Calculated properties

Within PBEsol (partly with r2SCAN force constants) + T-matrix and Boltzmann transport, Hf incorporated on the Si sublattice (HfSi) in 4H-SiC (P6<sub>3</sub>mc) (4H, Si k site, neutral defect, directionally averaged) (remark: the same calculation in r2SCAN missed its lab check; from a small supercell, whose images affect the defect strongly) is found to have a defect density threshold for 10% suppression of κ<sub>ph</sub> at room temperature of 9.3e+17 per cm³ and a defect density threshold for 50% suppression of κ<sub>ph</sub> at room temperature of 2.7e+19 per cm³.

Within HSE06 (partly with r2SCAN force constants) + T-matrix and Boltzmann transport, Fe incorporated on the Mg sublattice (FeMg) in MgO (Fm-3m) (q = +1, 2S = 5, no scattering by free electrons or holes) (remark: the same calculation in r2SCAN missed its lab check on dopants that give free carriers; the defect's scattering is probably a little low; leaves out scattering by the defect's spin or reorientation) is found to have a defect density threshold for 10% suppression of κ<sub>ph</sub> at room temperature of 6e+19 per cm³.

Li on Al's site in wurtzite AlN (P63mc) (neutral, 2 unpaired electrons, averaged over directions) was studied in r2SCAN + T-matrix and Boltzmann transport (remark: this method missed its lab check; leaves out scattering by the defect's spin or reorientation; the change in the bonds probably reaches beyond the atoms calculated; rough, as its electronic state depends on the k-points), where its defect density threshold for 10% suppression of κ<sub>ph</sub> at room temperature equals 4.9e+18 per cm³ and its defect density threshold for 50% suppression of κ<sub>ph</sub> at room temperature equals 6.1e+19 per cm³.

Cu at a substitutional site (CuC) in cubic diamond (C) (neutral charge state, spin magnetic moment 3 μ<sub>B</sub>) was studied in r2SCAN + T-matrix and Boltzmann transport (remark: this method missed its lab check; leaves out scattering by the defect's spin or reorientation), where its defect density threshold for 10% suppression of κ<sub>ph</sub> at room temperature equals 1.6e+18 per cm³ and its defect density threshold for 50% suppression of κ<sub>ph</sub> at room temperature equals 2.4e+19 per cm³.

La incorporated on the Ga sublattice (LaGa) in zinc-blende GaAs (F-43m) (neutral charge state, relaxed off-site La configuration) was studied in HSE06 (partly with r2SCAN force constants) + T-matrix and Boltzmann transport (remark: the same calculation in r2SCAN missed its lab check; from a small supercell, whose images affect the defect strongly; rough, as an atom is too loosely held to be harmonic), where its defect density threshold for 10% suppression of κ<sub>ph</sub> at room temperature equals 3.2e+18 per cm³ and its defect density threshold for 50% suppression of κ<sub>ph</sub> at room temperature equals 5e+19 per cm³.

Within r2SCAN + T-matrix and Boltzmann transport, H on As's site in zinc-blende AlAs (F-43m) (charge +2, H relaxed off the site, no free-carrier scattering) (remark: this method missed its lab check on dopants that give free carriers; the defect's scattering is probably a little low) is found to have a defect density threshold for 10% suppression of κ<sub>ph</sub> at room temperature of 1.8e+18 per cm³ and a defect density threshold for 50% suppression of κ<sub>ph</sub> at room temperature of 2.3e+19 per cm³.

Sb incorporated on the Al sublattice (SbAl) in cubic AlP (charge state +2, free-carrier scattering neglected) was studied in PBEsol (partly with r2SCAN force constants) + T-matrix and Boltzmann transport (remark: the same calculation in r2SCAN missed its lab check on dopants that give free carriers; the defect's scattering is probably a little low), where its defect density threshold for 10% suppression of κ<sub>ph</sub> at room temperature equals 2.9e+18 per cm³ and its defect density threshold for 50% suppression of κ<sub>ph</sub> at room temperature equals 6.8e+19 per cm³.

The arsenic monovacancy (V_As) in cubic InAs (F-43m) (charge state +3, free-carrier scattering neglected) was studied in r2SCAN + T-matrix and Boltzmann transport (remark: this method missed its lab check on dopants that give free carriers; the defect's scattering is probably a little low; the host's gap nearly or wholly closes in this functional; a lower structure may have been missed; this charge state may not be the stable one), where its defect density threshold for 10% suppression of κ<sub>ph</sub> at room temperature equals 1.9e+18 per cm³ and its defect density threshold for 50% suppression of κ<sub>ph</sub> at room temperature equals 3.3e+19 per cm³.

Within r2SCAN + T-matrix and Boltzmann transport, Cr incorporated on the Ge sublattice (CrGe) in zinc-blende GeSi (neutral defect with 2 unpaired electrons, host modeled as ordered) (remark: this method missed its lab check; leaves out scattering by the defect's spin or reorientation; the real, disordered material conducts heat much less well) is found to have a defect density threshold for 10% suppression of κ<sub>ph</sub> at room temperature of 5.2e+18 per cm³ and a defect density threshold for 50% suppression of κ<sub>ph</sub> at room temperature of 7e+19 per cm³.

Within r2SCAN + T-matrix and Boltzmann transport, Y incorporated on the Al sublattice (YAl) in α-Al<sub>2</sub>O<sub>3</sub> (R-3c) (neutral defect, directionally averaged) (remark: this method missed its lab check) is found to have a defect density threshold for 10% suppression of κ<sub>ph</sub> at room temperature of 1.9e+19 per cm³ and a defect density threshold for 50% suppression of κ<sub>ph</sub> at room temperature of 3.6e+20 per cm³.

Within PBEsol (partly with r2SCAN force constants) + T-matrix and Boltzmann transport, N on O's site in ZnInGaO4 (R3m) (ordered model, (3 Ga + 1 Zn)-coordinated O site, charge -1, no free-carrier scattering, averaged over directions) (remark: the same calculation in r2SCAN missed its lab check on dopants that give free carriers; the defect's scattering is probably a little low; the real, disordered material conducts heat much less well) is found to have a defect density threshold for 10% suppression of κ<sub>ph</sub> at room temperature of 3.4e+20 per cm³.

Within r2SCAN + T-matrix and Boltzmann transport, B incorporated on the P sublattice (BP) in zinc-blende GaP (charge state -2, free-carrier scattering neglected) (remark: this method missed its lab check on dopants that give free carriers; the defect's scattering is probably a little low) is found to have a defect density threshold for 10% suppression of κ<sub>ph</sub> at room temperature of 3.7e+19 per cm³ and a defect density threshold for 50% suppression of κ<sub>ph</sub> at room temperature of 6e+20 per cm³.

Within PBEsol (partly with r2SCAN force constants) + T-matrix and Boltzmann transport, a vacancy on P's site in zinc-blende InP (F-43m) (charge +1, no free-carrier scattering) (remark: the same calculation in r2SCAN missed its lab check on dopants that give free carriers; the defect's scattering is probably a little low; a lower structure may have been missed; this charge state may not be the stable one; rough, as an atom is too loosely held to be harmonic) is found to have a defect density threshold for 10% suppression of κ<sub>ph</sub> at room temperature of 7e+17 per cm³ and a defect density threshold for 50% suppression of κ<sub>ph</sub> at room temperature of 1.2e+19 per cm³.

Interstitial Ar (Ar<sub>i</sub>) in diamond cubic Si (uncharged) was studied in PBEsol (partly with r2SCAN force constants) + T-matrix and Boltzmann transport (remark: the same calculation in r2SCAN missed its lab check), where its defect density threshold for 10% suppression of κ<sub>ph</sub> at room temperature equals 8.7e+18 per cm³ and its defect density threshold for 50% suppression of κ<sub>ph</sub> at room temperature equals 1.5e+20 per cm³.

Within HSE06 (partly with r2SCAN force constants) + T-matrix and Boltzmann transport, Mg on Si's site in beta-Si3N4 (P63/m) (charge -2, no free-carrier scattering, averaged over directions) (remark: the same calculation in r2SCAN missed its lab check on dopants that give free carriers; the defect's scattering is probably a little low; this method makes the pure crystal's conductivity far too high; a defect's relative effect may be much too large) is found to have a defect density threshold for 10% suppression of κ<sub>ph</sub> at room temperature of 7.2e+18 per cm³ and a defect density threshold for 50% suppression of κ<sub>ph</sub> at room temperature of 1.1e+20 per cm³.

Interstitial H (H<sub>i</sub>) in corundum-type Ga<sub>2</sub>O<sub>3</sub> (charge state +1, free-carrier scattering neglected, directionally averaged) was studied in PBEsol (partly with r2SCAN force constants) + T-matrix and Boltzmann transport (remark: the same calculation in r2SCAN missed its lab check on dopants that give free carriers; the defect's scattering is probably a little low), where its defect density threshold for 10% suppression of κ<sub>ph</sub> at room temperature equals 1.9e+20 per cm³.

B on Sb's site in AlSb (F-43m) (charge -2, no free-carrier scattering) was studied in r2SCAN + T-matrix and Boltzmann transport (remark: this method missed its lab check on dopants that give free carriers; the defect's scattering is probably a little low), where its defect density threshold for 10% suppression of κ<sub>ph</sub> at room temperature equals 3e+18 per cm³ and its defect density threshold for 50% suppression of κ<sub>ph</sub> at room temperature equals 5.7e+19 per cm³.